DFT results

We ran DFT-r2SCAN on an O atom (bonded to 2 In and 2 Ga; 3.21 Å from the defect) at an O vacancy holding two H (charge +2; as one H on metal and a hydroxyl; the missing O was bonded to 2 In, 1 Ga and 1 Zn; nearest metals Ga at 2.0 Å, In at 2.2 Å, Zn at 2.5 Å, In at 2.5 Å and Zn at 3.2 Å) in glassy InGaZnO$_4$ (remark: such values missed their lab check; a learned potential made the glass) and found that its nuclear quadrupole coupling constant C_Q of ¹⁷O is 3.83 MHz and its EFG asymmetry parameter η is 0.48.